DFT results

Ca3Fe2O12Te2 (No. 142) was studied in hybrid DFT (HSE06), where its theoretical E_g (direct) equals 3.94 eV.
C9F6NaSc7Ta4W (No. 8) was studied in DFT (r2SCAN), where its Wulff-shape surface energy Σγ_hkl A_hkl/ΣA_hkl equals 0.65 J/m², its percentage of total facet area from the dominant form in the equilibrium morphology equals 67 %, its flatness of the equilibrium crystal shape equals 4.57, its elongation of the Wulff polyhedron equals 1.08, its equilibrium morphology sphericity equals 0.61 and its ΔE_f (5 nm particle) equals -1.682 eV atom⁻¹.